Computed values

Formula & Space group & Case & Method & Atomic magnetic moment of ruthenium [μ_B] \\
\hline
Cu & Fm-3m & Ru impurity on the (111) surface, fcc-site adsorption of atomic Ru on the terrace, line density 1 per 7.6 Å of step, non-reconstructed (332) vicinal face with close-packed B steps (triangular risers), 11.7 Å terrace width & GGA-PBEsol & 2.0 \\